First-principles data

NaTlBi2 in P4/mmm by r2SCAN+rVV10 → volume per atom 29 Å^3/atom
Ba2CaUO6 in R-3 by r2SCAN → magnetic moment 0.0 μB per atom
HgNa$_4$P$_2$ in R$\bar{3}$m by HSE06 → calculated minimum direct band gap 1.76 eV, crystallographic density D$_x$ 3.19 g cm⁻³, energy above the convex hull of competing phases -38 meV atom⁻¹
BiCaKI$_6$ in P312 by vdW-DF-cx → volume per atom 46 Å^3/atom
cubic K2SnBr6 in Fm-3m by HSE06 → calculated minimum direct band gap 2.01 eV
RbCl$_3$ in P6$_2$22 by HSE06 → calculated VBM–CBM gap 3.4 eV
L12 Pt$_3$Co by r2SCAN → crystallographic density D$_x$ 18.44 g cm⁻³, energy above the convex hull of competing phases -10 meV atom⁻¹, atomisation energy per atom 5.58 eV per atom, D(E$_F$) 0.79 per eV per atom
NaCuFe2O4 in P21 by r2SCAN+rVV10 → calculated VBM–CBM gap 1.7 eV
ZnCaSi in P6$_3$/mmc by r2SCAN → bulk modulus 60 GPa
ErNd$_2$Li$_3$Se$_2$S$_4$ in P$\bar{3}$m1, (0001) surface plane by r2SCAN → E$_{surf}$ 0.3 J/m2
CaRbAs in P4/nmm by r2SCAN+rVV10 → volume per atom 34 Å^3/atom
W$_7$Nb$_2$S in P4/nmm by r2SCAN+rVV10 → magnetic moment 0.0 μB per atom
Be$_2$Pt$_3$Tb in P6/mmm by PBE → crystallographic density D$_x$ 13.91 g cm⁻³, energy above the convex hull of competing phases -71 meV atom⁻¹, D(E$_F$) 0.25 per eV per atom
PdMnY in C2/m by r2SCAN → ΔH$_f$ -0.5 eV per atom
Mn5ZrSi8O24 in P4/nbm by r2SCAN+U+rVV10 (remark: the magnetic order is undecided) → highest magnetic moment on any atom 4.41 μB, J$_s$ 0.66 T
Mo$_2$WN$_2$ in I4/mmm by PBE → bulk modulus 321 GPa